Computed values

Q: What does r2SCAN+rVV10 give for the (100) facet of CuAcO₂ (copper actinium oxide) (Pnma)?
A: The IP is 3.80 eV.